DFT results

Compound, Space group, System, Theory, Remark, Surface energy [J/m2]
(20-1)-oriented ordered Cd0.375Zn0.625Br2 surface, "P2/m, No. 10", -, r2SCAN+rVV10, -, 0.20
(100)-oriented CsNaY3(O2)F9 surface, "Ama2, No. 40", -, r2SCAN+rVV10, may be polar, 0.83
(101)-oriented CoNi2Si6 surface, "C2/c, No. 15", nonmagnetic calculation, GGA-PBEsol, -, 1.65
(110)-oriented Ba2WO5 surface, "Pca2_1, No. 29", -, r2SCAN meta-GGA, -, 0.51
(010)-oriented Bi2MnTiO6 surface, "P2_1, No. 4", -, r2SCAN+U, may be polar, 0.99
(021)-oriented MoReSi2 surface, "P2_1, No. 4", -, r2SCAN meta-GGA, -, 2.52
(101)-oriented FeCoSi2 surface, "P2_1, No. 4", -, r2SCAN meta-GGA, -, 2.23
(001)-oriented Rb3Zn4As4I surface, "P4/mmm, No. 123", -, r2SCAN meta-GGA, -, 0.26
Ti3InO, Pm-3m, (100) surface, r2SCAN meta-GGA, -, 1.50
(101)-oriented ZnGa2SiAs4 surface, "I-42m, No. 121", -, r2SCAN meta-GGA, -, 0.94
(11-1)-oriented NbTeI3 surface, "P2/c, No. 13", -, r2SCAN+rVV10, -, 0.20
(120)-oriented ordered Hg0.25Cd0.75Se surface, "Pmn2_1, No. 31", -, r2SCAN+rVV10, -, 0.37